Computed values

Fe1 La2 Li1 O6 in R-3, [0001] axis strained by +1.5%, remaining dimensions unchanged by HISS (remark: not the ground state) => average electron effective mass 1.48 m₀